Calculated properties

Within ωB97M(2)//PBE0-D3(BJ), gaseous ReI (remark: a ground state's spin is unsure) is found to have an energy of the quintet relative to the septet of 20.9 kJ/mol.